Relaxed structures from a DFT study of these cases:
- Ti on Al's site with added H near the interface of amorphous Al2O3 on amorphous InGaZnO4
- Ti on Al's site near the interface of amorphous Al2O3 on amorphous InGaZnO4

They can include metastable forms and reference structures, such as a clean host or a free molecule. Learned potentials proposed many of the starting structures, and made any amorphous part.

A periodic cell (Al51Ga20HIn20O158TiZn20, charge -1, net moment 1 μB), relaxed in r2SCAN:
271
Lattice="11 0 0 0 11 0 0 0 25.6374" pbc="T T T"
O 7.577 9.483 0.222
O 0.281 9.91 0.222
Ga 8.278 3.741 0.314
In 2.56 3.949 0.497
Zn 6.899 0.248 0.642
O 5.705 7.18 0.642
Zn 3.555 0.533 0.676
Ga 5.688 5.297 1.088
O 8.962 5.32 1.071
In 3.577 7.517 1.076
O 1.387 7.706 1.105
In 9.412 9.086 1.085
O 5.845 3.221 1.165
In 10.944 6.132 1.156
O 3.833 5.391 1.297
O 3.079 2.2 1.625
O 9.053 2.654 1.614
Zn 10.961 2.879 1.641
O 3.346 9.784 1.561
O 0.386 0.957 1.74
Zn 1.47 9.624 1.833
O 0.925 4.457 2.163
O 5.761 0.284 2.266
O 9.671 7.51 2.541
O 8.834 10.548 2.548
Ga 5.81 2.092 2.562
O 6.412 5.545 2.862
Zn 8.46 5.779 2.95
Ga 10.412 0.284 3.143
O 4.341 7.702 3.086
Ga 2.873 2.009 3.427
In 4.326 9.88 3.448
Zn 8.859 2.829 3.538
O 0.442 9.7 3.506
O 1.114 6.71 3.685
O 7.162 2.018 3.824
O 4.622 2.668 3.888
Zn 5.039 4.68 4.008
Ga 1.363 4.863 3.955
Ga 10.773 7.943 3.981
O 2.927 0.331 4.117
O 9.348 4.524 4.248
O 1.654 2.991 4.339
Zn 2.929 7.116 4.296
In 6.082 7.333 4.32
In 7.486 10.902 4.252
O 6.085 9.405 4.429
O 10.102 1.44 4.537
O 3.238 5.175 4.547
Zn 1.649 10.155 5.045
O 7.969 6.903 5.051
O 3.031 8.827 5.156
Ga 5.758 2.383 5.508
O 6.217 4.192 5.546
Zn 0.123 2.904 5.632
O 8.825 10.072 5.657
O 10.72 8.088 5.78
O 0.858 4.877 5.87
O 6.679 0.9 6.025
In 8.309 4.982 5.982
O 5.096 6.806 6.142
In 2.812 4.02 6.341
O 4.16 2.293 6.562
In 9.835 0.512 6.724
In 8.749 8.216 6.693
Zn 0.347 6.501 6.756
O 0.908 10.714 6.76
In 3.938 8.287 6.974
Zn 2.76 0.892 7.098
O 1.515 2.504 7.147
O 9.734 2.631 7.071
Zn 5.669 5.381 7.4
O 9.461 6.252 7.407
O 4.218 10.396 7.362
O 1.818 7.628 7.64
O 7.448 4.453 7.836
In 6.438 10.827 7.769
O 7.054 8.796 7.85
Ga 0.854 9.229 7.899
O 3.997 4.491 8.008
O 8.469 0.412 8.39
Ga 4.415 2.706 8.508
O 6.074 1.881 8.647
In 8.094 2.581 8.559
O 10.168 8.904 8.58
In 0.274 3.069 8.745
Zn 8.558 5.568 9.048
O 3.317 1.2 9.129
O 4.235 8.319 9.098
Ga 3.895 10.222 9.247
O 5.962 6.093 9.316
O 10.932 1.109 9.447
O 1.984 9.757 9.35
Zn 2.298 7.619 9.625
O 9.52 3.888 9.655
In 6.345 8.134 9.698
O 5.665 10.425 9.957
Zn 1.618 0.52 10.058
O 1.625 3.862 10.099
Ga 10.03 7.957 10.193
O 8.367 7.071 10.33
In 9.362 0.195 10.424
O 4.572 3.4 10.367
Ga 4.75 5.262 10.391
O 0.561 7.011 10.521
Zn 6.059 1.434 10.591
O 7.991 1.78 10.672
O 3.234 6.372 10.793
Ga 2.912 2.95 11.143
O 9.765 9.389 11.422
O 2.128 1.387 11.676
In 9.296 3.134 11.673
In 1.337 5.379 11.658
O 3.38 9.289 11.8
Ga 4.241 7.481 12.016
O 5.938 8.446 12.008
O 5.433 5.911 12.084
Zn 7.558 6.287 12.058
O 5.057 1.198 12.202
Zn 5.053 10.29 12.173
O 7.928 4.473 12.419
O 10.116 1.219 12.485
O 2.861 4.156 12.507
O 10.771 4.299 12.516
Ga 0.914 1.269 13.021
Ga 9.832 8.901 13.227
Ga 2.286 9.085 13.3
Zn 4.333 4.845 13.438
O 8.329 7.709 13.425
O 3.241 7.373 13.543
O 0.543 8.127 13.496
Ga 5.787 1.895 13.687
O 7.633 2.034 13.757
Ga 6.691 8.489 13.802
O 1.443 10.711 13.841
O 5.736 3.691 14.048
Al 7.596 3.885 14.045
O 6.274 10.242 14.05
O 0.781 2.496 14.345
Al 10.978 4.135 14.291
O 1.244 5.431 14.299
H 9.713 5.837 14.522
O 9.563 10.018 14.653
In 9.265 1.146 14.765
O 9.296 3.524 14.876
Al 0.719 7.011 14.879
O 7.325 5.457 14.956
O 3.162 9.324 15.057
O 5.717 7.62 15.213
O 4.08 5.729 15.294
Al 3.7 7.597 15.341
O 5.229 1.407 15.418
Al 1.951 10.49 15.578
Al 6.193 10.945 15.671
O 2.961 3.42 15.77
Al 5.755 5.696 15.831
Ti 8.714 6.473 15.82
Al 2.376 5.115 15.875
O 10.366 7.437 15.928
O 2.062 7.019 16.015
Al 1.32 2.499 16.102
O 7.829 0.311 16.25
O 0.442 4.156 16.243
O 2.257 1.025 16.277
O 8.151 8.315 16.258
Al 9.831 9.142 16.274
Al 4.5 2.784 16.374
O 0.524 9.787 16.375
O 10.485 1.773 16.571
Al 9.727 3.461 16.727
O 5.662 4.122 16.778
O 5.547 9.766 16.781
Al 6.49 8.218 16.915
O 8.885 5.117 17.115
O 7.986 2.803 17.283
O 6.662 6.389 17.317
O 4.075 7.704 17.296
Al 7.211 4.341 17.605
O 2.469 5.197 17.715
O 2.771 10.21 17.728
Al 7.856 1.141 17.804
O 4.259 1.99 17.927
Al 4.226 9.35 17.857
Al 2.632 1.082 18.14
O 1.495 2.558 18.063
Al 2.673 6.894 18.127
Al 1.044 9.629 18.055
O 10.098 9.132 18.391
O 10.228 3.485 18.544
Al 1.112 4.315 18.511
O 1.339 7.988 18.543
O 6.433 0.522 18.647
Al 10.844 1.773 18.652
O 6.741 8.504 18.691
O 0.839 0.197 18.849
O 9.268 0.818 18.803
O 0.071 5.746 18.804
Al 7.189 6.79 19.123
Al 9.433 5.041 19.218
Al 10.676 7.438 19.19
O 7.451 4.773 19.305
O 8.927 6.843 19.284
Al 5.092 1.538 19.462
O 4.549 9.369 19.635
Al 9.457 10.282 19.633
O 3.41 6.755 19.813
Al 6.363 9.967 19.8
O 3.324 0.917 19.886
O 1.83 4.252 20.256
O 5.915 6.396 20.309
O 5.982 2.821 20.43
O 0.415 1.903 20.462
O 7.979 10.152 20.506
Al 0.951 0.193 20.722
Al 4.791 7.76 20.681
Al 6.117 4.64 20.775
O 2.068 9.765 20.836
O 5.55 0.375 20.88
O 9.743 4.732 20.938
Al 2.909 5.493 20.935
O 0.075 7.488 20.932
Al 3.745 10.501 20.936
O 10.438 10.319 21.056
Al 1.281 3.032 21.427
O 6.17 8.774 21.438
O 4.329 4.589 21.574
Al 1.642 8.167 21.725
Al 6.575 1.676 21.812
Al 0.03 5.804 21.785
O 3.591 8.198 21.976
O 1.8 6.279 22.076
Al 7.559 9.605 22.134
O 8.246 2.346 22.237
O 7.168 4.871 22.28
Al 8.851 4.202 22.385
O 0.981 0.437 22.535
O 2.665 2.465 22.467
O 0.427 3.991 22.612
O 3.84 10.93 22.746
Al 4.106 3.406 22.89
Al 10.587 10.221 22.862
O 6.957 0.101 22.993
O 9.034 9.076 22.985
O 5.588 2.446 23.097
O 9.775 5.96 23.076
O 0.738 8.822 23.248
Al 2.446 0.868 23.297
O 5.005 6.408 23.591
Al 4.133 7.883 23.608
Al 6.566 5.756 23.707
Al 5.323 10.814 23.723
Al 9.265 7.469 23.77
Al 8.699 1.73 23.859
O 9.979 0.524 24.171
O 9.301 3.549 24.181
O 7.564 7.165 24.184
O 5.354 9.107 24.227
Al 0.092 3.933 24.312
O 4.03 3.489 24.663
O 2.822 8.041 24.741
O 2.142 0.555 24.961
Al 5.694 2.666 24.997
Al 1.038 8.385 24.997
O 6.68 4.595 25.08
O 5.173 0.824 25.181
O 7.487 1.955 25.157
O 0.987 5.147 25.194
O 10.249 7.67 25.232
Al 6.556 8.226 25.203
O 0.547 2.572 25.335
Al 0.433 0.74 25.504

A periodic cell (Al51Ga20HIn20O158TiZn20, charge +2), relaxed in r2SCAN:
271
Lattice="11 0 0 0 11 0 0 0 25.6374" pbc="T T T"
O 7.561 9.491 0.227
O 0.265 9.923 0.246
Ga 8.289 3.762 0.318
In 2.567 3.949 0.516
Zn 6.937 0.266 0.678
Zn 3.537 0.542 0.673
O 5.684 7.194 0.657
Ga 5.682 5.309 1.081
O 8.959 5.338 1.102
In 3.561 7.516 1.088
O 1.379 7.727 1.149
In 9.399 9.094 1.05
O 5.845 3.238 1.178
In 10.942 6.145 1.171
O 3.829 5.388 1.342
O 9.08 2.665 1.605
Zn 10.984 2.9 1.645
O 3.329 9.834 1.625
O 0.412 0.976 1.748
O 3.094 2.194 1.667
Zn 1.451 9.652 1.843
O 0.931 4.477 2.196
O 5.826 0.294 2.368
O 9.643 7.556 2.539
O 8.789 10.613 2.458
Ga 5.778 2.129 2.575
O 6.38 5.563 2.872
Zn 8.44 5.829 2.953
Ga 10.362 0.31 3.084
O 4.275 7.706 3.104
Ga 2.841 2.014 3.46
Zn 8.846 2.887 3.499
O 0.401 9.743 3.514
In 4.251 9.887 3.516
O 7.143 2.118 3.834
O 1.029 6.708 3.751
O 4.59 2.694 3.913
Zn 4.973 4.702 3.968
Ga 1.332 4.867 3.994
Ga 10.727 7.998 3.973
In 7.351 10.921 4.098
O 9.375 4.553 4.25
O 2.918 0.38 4.262
Zn 2.847 7.128 4.269
In 6.011 7.323 4.291
O 1.637 3.011 4.375
O 10.103 1.476 4.489
O 6.004 9.39 4.489
O 3.207 5.202 4.612
O 7.923 6.89 4.962
Zn 1.576 10.182 5.072
O 2.938 8.827 5.159
O 8.742 10.05 5.437
Ga 5.759 2.442 5.484
O 6.18 4.258 5.545
Zn 0.157 2.928 5.669
O 10.653 8.154 5.784
O 6.614 0.908 5.946
O 0.866 4.893 5.947
In 8.288 4.993 5.935
O 5.098 6.825 6.17
In 9.748 0.527 6.439
In 2.818 4.074 6.426
In 8.64 8.226 6.525
O 4.198 2.39 6.633
Zn 0.293 6.545 6.713
O 0.782 10.736 6.769
In 3.862 8.27 6.945
Zn 2.812 0.914 7.06
O 9.783 2.6 7.06
O 1.563 2.499 7.187
O 9.403 6.319 7.34
O 4.176 10.373 7.328
Zn 5.721 5.373 7.356
O 1.715 7.681 7.632
In 6.368 10.807 7.646
O 7.482 4.435 7.799
O 7.063 8.809 7.774
Ga 0.767 9.282 7.928
O 8.456 0.403 8.127
O 4.046 4.553 8.137
In 8.111 2.544 8.491
Ga 4.434 2.658 8.572
O 6.107 1.847 8.66
In 0.265 3 8.769
O 10.127 9.048 8.79
Zn 8.67 5.547 8.982
O 4.221 8.268 9.05
O 3.352 1.118 9.112
Ga 3.89 10.165 9.239
O 6.011 6.055 9.369
O 1.96 9.737 9.36
O 9.472 3.82 9.646
Zn 2.163 7.612 9.591
In 6.345 8.132 9.606
O 10.948 1.17 9.727
O 5.723 10.326 9.851
O 1.669 3.878 10.021
In 9.393 10.857 9.952
Zn 1.681 0.511 10.096
Ga 4.502 5.24 10.079
O 8.32 7.062 10.272
O 4.524 3.375 10.379
O 0.432 6.872 10.417
Ga 9.978 7.935 10.377
Zn 6.156 1.237 10.54
O 8.104 1.46 10.568
O 3.112 6.372 10.699
Ga 2.894 3.002 11.187
Zn 7.166 5.861 11.463
O 9.814 9.443 11.476
In 9.185 2.834 11.636
In 1.148 5.274 11.585
O 2.253 1.377 11.702
O 3.475 9.311 11.722
O 5.276 5.777 11.911
Ga 4.236 7.41 11.873
O 5.969 8.332 11.972
O 5.236 1.133 12.187
Zn 5.14 10.234 12.23
O 10.993 3.411 12.335
O 8.103 4.481 12.331
O 2.732 4.195 12.569
O 10.191 0.81 12.85
Ga 0.933 1.513 12.932
Ga 10.62 9.924 13.156
O 0.706 8.349 13.344
Ga 2.459 9.097 13.264
Zn 4.308 4.817 13.404
O 0.362 5.635 13.548
O 3.391 7.374 13.479
Ga 5.908 1.925 13.652
O 7.787 2.103 13.71
Ga 6.532 8.338 13.788
O 1.408 10.736 13.772
O 5.822 3.725 13.91
O 8.217 7.566 13.878
H 8.784 8.361 13.944
Al 7.679 3.971 13.976
Al 0.029 3.996 14.121
O 6.23 10.126 14.059
O 0.962 2.503 14.4
Al 0.611 7.034 14.53
O 9.55 9.901 14.681
O 9.368 3.792 14.815
In 9.254 1.073 14.872
O 7.292 5.446 14.976
O 3.147 9.289 15.051
O 4.074 5.673 15.315
Al 3.63 7.514 15.314
O 5.677 7.579 15.296
O 5.29 1.419 15.362
O 1.943 6.777 15.613
O 10.245 7.311 15.644
Al 1.944 10.478 15.55
Al 6.147 10.895 15.656
O 3.044 3.409 15.845
Ti 8.535 6.573 15.847
Al 5.73 5.671 15.864
O 0.622 4.292 16.02
Al 1.404 2.526 16.116
Al 2.413 5.067 16.055
O 7.777 0.301 16.235
O 2.249 0.996 16.288
Al 9.893 9.037 16.256
O 0.561 9.689 16.349
Al 4.566 2.74 16.405
O 10.508 1.884 16.485
O 8.19 8.329 16.456
Al 9.789 3.582 16.651
O 5.699 4.1 16.794
O 5.508 9.743 16.806
Al 6.477 8.233 16.969
O 8.902 5.172 17.083
O 8.048 2.809 17.211
O 6.704 6.396 17.299
O 3.91 7.669 17.286
Al 7.265 4.324 17.598
O 2.766 10.2 17.746
Al 7.849 1.158 17.788
O 2.471 5.243 17.823
O 4.278 1.936 17.932
Al 4.189 9.306 17.884
O 1.514 2.599 18.046
Al 1.055 9.622 18.064
Al 2.633 1.06 18.156
Al 2.711 6.882 18.362
O 10.145 9.121 18.392
O 10.279 3.54 18.476
O 1.352 7.97 18.548
Al 10.852 1.808 18.642
O 6.45 0.527 18.652
O 9.293 0.825 18.742
Al 1.143 4.321 18.656
O 6.7 8.473 18.729
O 0.848 0.226 18.812
O 0.098 5.757 18.87
Al 9.45 5.058 19.249
Al 7.21 6.777 19.166
Al 10.691 7.448 19.247
O 7.488 4.77 19.294
O 8.945 6.857 19.317
Al 5.097 1.522 19.487
Al 9.466 10.298 19.613
O 4.541 9.342 19.657
Al 6.359 9.967 19.817
O 3.314 0.912 19.908
O 3.443 6.739 19.958
O 1.861 4.255 20.346
O 5.931 6.375 20.335
O 0.422 1.937 20.432
O 5.992 2.814 20.447
O 7.99 10.153 20.49
Al 0.964 0.215 20.703
Al 6.123 4.623 20.815
Al 4.838 7.761 20.766
O 2.053 9.768 20.831
O 5.554 0.361 20.887
O 9.765 4.718 20.956
O 0.103 7.492 20.975
O 10.445 10.348 21.037
Al 3.739 10.482 20.962
Al 2.932 5.48 21.082
Al 1.275 3.007 21.485
O 6.202 8.773 21.461
O 4.36 4.572 21.644
Al 6.592 1.667 21.832
Al 0.044 5.804 21.828
Al 1.652 8.191 21.773
O 3.6 8.259 22.014
Al 7.588 9.621 22.138
O 1.807 6.299 22.165
O 8.257 2.354 22.259
O 7.178 4.869 22.303
Al 8.864 4.209 22.41
O 0.98 0.484 22.511
O 2.67 2.467 22.506
O 0.426 3.994 22.645
O 3.851 10.943 22.765
Al 4.122 3.373 22.934
Al 10.596 10.248 22.853
O 6.974 0.106 23.002
O 9.058 9.089 22.985
O 5.596 2.409 23.13
O 9.766 5.96 23.089
Al 2.446 0.861 23.306
O 0.759 8.873 23.271
O 5.013 6.45 23.584
Al 4.13 7.919 23.645
Al 6.567 5.773 23.716
Al 5.336 10.839 23.749
Al 9.263 7.478 23.774
Al 8.705 1.738 23.88
O 9.996 0.541 24.181
O 9.31 3.557 24.214
O 7.565 7.182 24.2
Al 0.1 3.943 24.344
O 5.345 9.133 24.255
O 4.047 3.482 24.7
O 2.815 8.058 24.779
O 2.132 0.534 24.966
Al 5.706 2.656 25.026
Al 1.032 8.407 25.016
O 6.683 4.619 25.099
O 5.191 0.82 25.239
O 7.496 1.964 25.182
O 0.992 5.158 25.227
O 10.261 7.673 25.233
Al 6.543 8.236 25.211
O 0.583 2.584 25.354
Al 0.431 0.751 25.508

A periodic cell (Al51Ga20HIn20O158TiZn20), relaxed in r2SCAN:
271
Lattice="11 0 0 0 11 0 0 0 25.6374" pbc="T T T"
O 7.581 9.505 0.194
O 0.286 9.937 0.22
Ga 8.285 3.785 0.32
In 2.561 3.961 0.508
O 5.68 7.192 0.606
Zn 7.007 0.286 0.725
Zn 3.565 0.555 0.696
In 9.415 9.11 1.043
Ga 5.682 5.312 1.069
O 8.954 5.365 1.077
In 3.563 7.532 1.083
O 1.387 7.743 1.124
O 5.856 3.252 1.156
In 10.947 6.164 1.188
O 3.829 5.403 1.3
O 9.083 2.688 1.59
O 3.333 9.832 1.6
O 0.404 0.986 1.735
O 3.097 2.216 1.651
Zn 10.986 2.911 1.66
Zn 1.455 9.662 1.848
O 0.942 4.49 2.166
O 5.812 0.318 2.338
O 8.763 10.662 2.39
O 9.642 7.575 2.518
Ga 5.765 2.151 2.563
O 6.378 5.568 2.839
Zn 8.434 5.85 2.951
Ga 10.341 0.322 3.071
O 4.269 7.711 3.084
Ga 2.827 2.042 3.45
Zn 8.845 2.906 3.5
O 0.377 9.754 3.491
In 4.237 9.894 3.512
O 1.024 6.728 3.692
O 7.139 2.141 3.803
O 4.576 2.719 3.889
Zn 4.966 4.731 3.968
Ga 1.308 4.886 3.982
Ga 10.716 8.003 3.976
In 7.344 10.95 4.092
O 2.891 0.39 4.208
O 9.394 4.579 4.22
O 1.587 3.023 4.33
Zn 2.844 7.135 4.273
In 6.016 7.338 4.279
O 6.007 9.404 4.448
O 10.078 1.495 4.459
O 3.184 5.209 4.581
O 7.935 6.896 4.93
O 2.929 8.85 5.132
Zn 1.561 10.201 5.06
O 8.755 10.063 5.388
Ga 5.736 2.47 5.475
O 6.176 4.281 5.515
Zn 0.139 2.957 5.655
O 10.655 8.157 5.782
O 6.575 0.919 5.908
O 0.846 4.93 5.923
In 8.31 5.001 5.932
O 5.056 6.84 6.122
In 9.749 0.539 6.427
In 2.8 4.132 6.436
In 8.626 8.248 6.511
O 4.164 2.418 6.594
Zn 0.268 6.558 6.761
O 0.793 10.762 6.765
In 3.853 8.296 6.937
Zn 2.769 0.947 7.038
O 9.76 2.631 7.031
O 1.538 2.543 7.164
Zn 5.703 5.407 7.318
O 4.151 10.414 7.315
O 9.369 6.347 7.365
O 1.721 7.691 7.639
In 6.343 10.846 7.633
O 7.029 8.85 7.748
O 7.452 4.435 7.774
Ga 0.772 9.297 7.924
O 8.436 0.425 8.107
O 4.045 4.562 8.138
In 8.099 2.563 8.465
Ga 4.418 2.69 8.533
O 6.082 1.86 8.621
In 0.248 3.042 8.749
O 10.125 9.057 8.778
Zn 8.539 5.583 8.997
O 3.305 1.19 9.098
O 4.199 8.317 9.051
Ga 3.852 10.22 9.215
O 6.015 6.116 9.254
O 1.942 9.789 9.362
O 9.461 3.874 9.621
Zn 2.231 7.627 9.597
In 6.35 8.165 9.597
O 10.871 1.24 9.786
O 5.641 10.396 9.911
O 1.695 3.853 10.025
In 9.333 10.859 9.951
Zn 1.618 0.566 10.065
Ga 4.628 5.253 10.1
O 8.345 7.066 10.346
Ga 10.019 7.929 10.333
O 4.591 3.377 10.381
O 0.508 6.906 10.442
Zn 6.112 1.359 10.54
O 8.066 1.507 10.571
O 3.188 6.351 10.709
Ga 2.945 2.976 11.161
In 9.232 2.883 11.546
O 9.82 9.415 11.482
In 1.234 5.273 11.558
O 2.268 1.364 11.698
O 3.443 9.284 11.729
Zn 7.355 6.068 11.794
O 5.393 5.822 11.923
Ga 4.263 7.42 11.886
O 5.95 8.401 12.001
Zn 5.132 10.261 12.051
O 5.22 1.149 12.218
O 0.026 3.394 12.338
O 8.146 4.452 12.398
O 2.793 4.166 12.561
O 10.209 0.822 12.846
Ga 0.939 1.539 12.911
Ga 10.644 9.936 13.104
H 8.765 7.943 13.249
Ga 2.474 9.103 13.278
Zn 4.38 4.805 13.351
O 0.726 8.346 13.355
O 0.428 5.603 13.528
O 3.409 7.359 13.496
O 8.085 7.366 13.628
Ga 5.909 1.876 13.699
O 7.777 2.066 13.824
Ga 6.527 8.41 13.804
O 1.41 10.732 13.797
O 5.83 3.688 13.943
Al 7.694 3.906 14.008
Al 0.043 3.983 14.106
O 6.29 10.174 14.116
O 0.97 2.493 14.415
Al 0.661 7.005 14.493
O 9.527 9.913 14.585
O 9.396 3.827 14.848
In 9.283 1.04 14.87
O 7.29 5.376 15.032
O 3.123 9.258 15.089
O 4.085 5.654 15.331
Al 3.635 7.489 15.319
O 5.709 7.567 15.307
O 5.313 1.407 15.434
O 10.234 7.261 15.527
O 1.948 6.752 15.629
Al 1.909 10.445 15.573
Al 6.193 10.897 15.714
O 3.052 3.381 15.872
Al 5.727 5.651 15.895
Ti 8.559 6.472 15.852
Al 9.866 8.986 16.039
Al 1.41 2.506 16.128
O 0.639 4.275 16.054
Al 2.429 5.043 16.064
O 7.835 0.257 16.29
O 2.227 0.962 16.312
Al 4.569 2.721 16.444
O 8.21 8.278 16.38
O 0.489 9.661 16.367
O 10.516 1.868 16.501
Al 9.817 3.565 16.663
O 5.52 9.723 16.827
O 5.688 4.088 16.851
Al 6.509 8.219 16.959
O 8.929 5.158 17.128
O 8.061 2.799 17.221
O 6.727 6.377 17.318
O 3.927 7.64 17.291
Al 7.269 4.301 17.623
Al 7.88 1.148 17.814
O 2.492 5.223 17.836
O 2.731 10.152 17.75
Al 4.176 9.286 17.872
O 4.26 1.904 17.96
O 1.522 2.584 18.065
Al 0.996 9.587 18.094
Al 2.614 1.018 18.174
Al 2.724 6.865 18.368
O 10.29 3.525 18.493
O 1.362 7.935 18.547
O 10.191 9.101 18.563
O 6.462 0.523 18.656
Al 10.866 1.799 18.665
Al 1.156 4.31 18.661
O 6.76 8.471 18.718
O 0.857 0.221 18.826
O 9.308 0.83 18.789
O 0.109 5.741 18.895
Al 7.23 6.772 19.168
O 7.503 4.737 19.316
Al 9.467 5.037 19.276
Al 10.699 7.438 19.285
O 8.956 6.823 19.351
Al 5.09 1.488 19.503
O 4.561 9.315 19.641
Al 9.48 10.306 19.671
Al 6.374 9.951 19.811
O 3.307 0.862 19.93
O 3.457 6.732 19.967
O 5.94 6.358 20.314
O 5.994 2.788 20.445
O 1.878 4.252 20.352
O 0.442 1.938 20.451
O 7.989 10.169 20.513
Al 0.984 0.216 20.724
Al 6.136 4.604 20.801
Al 4.857 7.743 20.767
O 2.036 9.742 20.826
O 5.557 0.33 20.888
O 9.789 4.688 20.977
O 0.112 7.467 21.009
Al 3.739 10.421 20.984
Al 2.951 5.472 21.087
O 10.445 10.395 21.092
O 6.229 8.745 21.447
Al 1.299 3.006 21.496
O 4.378 4.554 21.625
Al 6.601 1.644 21.832
Al 1.653 8.187 21.785
Al 0.071 5.785 21.855
O 3.624 8.312 21.995
O 1.845 6.306 22.177
Al 7.592 9.613 22.151
O 8.26 2.347 22.255
O 7.183 4.869 22.288
Al 8.857 4.203 22.416
O 1.018 0.485 22.529
O 2.699 2.464 22.497
O 0.481 4.014 22.658
O 3.866 10.938 22.775
Al 4.144 3.371 22.929
Al 10.612 10.264 22.884
O 6.976 0.1 23
O 9.069 9.09 22.991
O 5.609 2.401 23.121
O 9.774 5.956 23.094
Al 2.479 0.872 23.322
O 0.77 8.878 23.272
O 5.018 6.462 23.492
Al 4.145 7.933 23.63
Al 6.566 5.783 23.696
Al 9.273 7.478 23.775
Al 5.349 10.846 23.766
Al 8.721 1.751 23.882
O 10.01 0.556 24.177
O 9.321 3.562 24.191
O 7.567 7.189 24.175
O 5.364 9.134 24.239
Al 0.104 3.964 24.349
O 4.058 3.492 24.686
O 2.828 8.058 24.753
O 2.158 0.563 24.978
Al 5.716 2.655 25.023
Al 1.045 8.411 25.016
O 6.686 4.626 25.067
O 5.202 0.832 25.236
O 7.508 1.972 25.173
O 0.99 5.188 25.216
O 10.27 7.684 25.223
Al 6.562 8.248 25.203
O 0.59 2.601 25.346
Al 0.454 0.769 25.516
